| formula | space group | functional | result |
|---|---|---|---|
| orthorhombic rubidium tetrachlorogallate | Pnma, no. 62 | r²SCAN+rVV10 | occupied Cl 3p band centre relative to the VBM -1.08 eV |
| orthorhombic ThPdBaSe$_3$ | Cmcm, no. 63 | r²SCAN+rVV10 | occupied Th 5f band centre relative to the VBM -1.86 eV; Se 4p orbital occupancy per atom 4.7; occupied Se 4p band centre relative to the VBM -3.17 eV |
| monoclinic C$_8$H$_{24}$Cl$_2$S$_2$Sb$_2$Sn | P2$_1$/c, no. 14 | r²SCAN+rVV10 | occupied Sb 5s band centre relative to the VBM -9.86 eV; Sb 5p orbital occupancy per atom 2.3; H 1s orbital occupancy per atom 0.6; occupied H 1s band centre relative to the VBM -4.99 eV; S 3p orbital occupancy per atom 4.7; occupied S 3p band centre relative to the VBM -1.27 eV |
| USI3 | Imma, orthorhombic | r²SCAN+rVV10 | occupied I 5p band centre relative to the VBM -1.55 eV |
| monoclinic TlK$_3$Cl$_6$ | P2$_1$/c, no. 14 | r²SCAN+rVV10 | occupied Cl 3p band centre relative to the VBM -0.74 eV |
| orthorhombic C$_{10}$H$_{10}$CoI | Cmcm, no. 63 | r²SCAN+rVV10 | occupied I 5p band centre relative to the VBM -0.14 eV |
| monoclinic ThLi$_2$Rb$_2$S$_4$ | C2/m, no. 12 | r²SCAN+rVV10 | occupied S 3p band centre relative to the VBM -1.13 eV |
| monoclinic SnAgLaSe$_3$ | P2$_1$/m, no. 11 | r²SCAN+rVV10 | occupied Sn 5s band centre relative to the VBM -5.52 eV; Sn 5p orbital occupancy per atom 1.7; Se 4p orbital occupancy per atom 4.6; occupied Se 4p band centre relative to the VBM -2.62 eV |
| CsCoNpSe3 | Cmcm | r²SCAN+rVV10 | occupied Np 5f band centre relative to the VBM -0.88 eV; Se 4p orbital occupancy per atom 4.7; occupied Se 4p band centre relative to the VBM -2.78 eV |
| monoclinic InNa$_2$RbBr$_4$ | P2/m, no. 10 | r²SCAN+rVV10 | occupied Br 4p band centre relative to the VBM -2.10 eV |
| monoclinic CrRbP$_2$Se$_5$S$_2$ | C2, no. 5 | r²SCAN+rVV10 | occupied Se 4p band centre relative to the VBM -2.39 eV; S 3p orbital occupancy per atom 4.6; occupied S 3p band centre relative to the VBM -2.79 eV |
| AcCuCl4 | I41/a | r²SCAN+rVV10 | occupied Cl 3p band centre relative to the VBM -4.09 eV |
| monoclinic SnTl$_2$KBr$_6$ | P2$_1$/c, no. 14 | r²SCAN+rVV10 | occupied Sn 5s band centre relative to the VBM -6.20 eV; Sn 5p orbital occupancy per atom 1.7; Br 4p orbital occupancy per atom 5.4; occupied Br 4p band centre relative to the VBM -2.59 eV |
| triclinic TlIBr$_5$ | P$\bar{1}$, no. 2 | r²SCAN+rVV10 | occupied Br 4p band centre relative to the VBM -1.80 eV |
| monoclinic C$_{12}$H$_{12}$CoS | C2, no. 5 | r²SCAN+rVV10 | occupied S 3p band centre relative to the VBM -4.27 eV |
| cubic CaRb$_2$GeI$_6$ | Fm$\bar{3}$m, no. 225 | r²SCAN+rVV10 | occupied I 5p band centre relative to the VBM -1.26 eV |
| triclinic Rb$_2$GeSe$_3$ | P$\bar{1}$, no. 2 | r²SCAN+rVV10 | occupied Se 4p band centre relative to the VBM -1.36 eV |
| orthorhombic bismuth sulfochloride | Pnma, no. 62 | r²SCAN+rVV10 | occupied Cl 3p band centre relative to the VBM -2.19 eV |
| monoclinic RuPbCsBr$_6$ | C2, no. 5 | r²SCAN+rVV10 | occupied Ru 4d band centre relative to the VBM -2.26 eV; Br 4p orbital occupancy per atom 5.4; occupied Br 4p band centre relative to the VBM -2.84 eV |
| rhombohedral PuHBrCl | R3m, no. 160 | r²SCAN+rVV10 | occupied Br 4p band centre relative to the VBM -3.43 eV; Cl 3p orbital occupancy per atom 5.3; occupied Cl 3p band centre relative to the VBM -4.38 eV |
| monoclinic BeRbSbTe$_3$ | P2$_1$/m, no. 11 | r²SCAN+rVV10 | occupied Te 5s band centre relative to the VBM -10.81 eV; Te 5p orbital occupancy per atom 4.5; occupied Te 5p band centre relative to the VBM -2.27 eV |
| monoclinic SnBeRbBr$_5$ | C2/c, no. 15 | r²SCAN+rVV10 | occupied Br 4p band centre relative to the VBM -2.53 eV |
| monoclinic CeCaRb$_2$Se$_4$ | P2/m, no. 10 | r²SCAN+rVV10 | occupied Se 4p band centre relative to the VBM -1.20 eV |
| tetragonal Sn$_2$BeMgAs$_4$ | I$\bar{4}$, no. 82 | r²SCAN+rVV10 | occupied As 4p band centre relative to the VBM -2.51 eV |
| Ga3AsS3 | Cm | r2SCAN | occupied As 4p band centre relative to the VBM -3.17 eV; S 3p orbital occupancy per atom 4.5; occupied S 3p band centre relative to the VBM -3.28 eV |
| CdAl2Se2S2 | C2 | r2SCAN | occupied S 3p band centre relative to the VBM -2.17 eV |
| rhombohedral ordered Cs$_{0.5}$Na$_{0.5}$PbI$_3$ | R3, no. 146 | r²SCAN+rVV10 | occupied I 5p band centre relative to the VBM -1.49 eV |
| KBiCdCl6 | P-31c | r²SCAN+rVV10 | occupied Cd 4d band centre relative to the VBM -6.60 eV; Cl 3p orbital occupancy per atom 5.6; occupied Cl 3p band centre relative to the VBM -1.49 eV |
| rhombohedral Sn$_3$HgTl$_2$Br$_8$ | R3m, no. 160 | r²SCAN+rVV10 | occupied Sn 5s band centre relative to the VBM -5.31 eV; Sn 5p orbital occupancy per atom 1.5; Br 4p orbital occupancy per atom 5.4; occupied Br 4p band centre relative to the VBM -2.62 eV |
| Rb2TlRuCl6 | I4/m | r²SCAN+rVV10 | occupied Ru 4d band centre relative to the VBM -2.21 eV; Cl 3p orbital occupancy per atom 5.5; occupied Cl 3p band centre relative to the VBM -3.21 eV |
| Tl6SCl4 | P4/mnc | r²SCAN+rVV10 | occupied Cl 3p band centre relative to the VBM -2.83 eV |
| hexagonal Hg$_3$AsSe$_4$Br | P6$_3$mc, no. 186 | r²SCAN+rVV10 | occupied Se 4p band centre relative to the VBM -2.42 eV; Br 4p orbital occupancy per atom 5.7; occupied Br 4p band centre relative to the VBM -1.73 eV |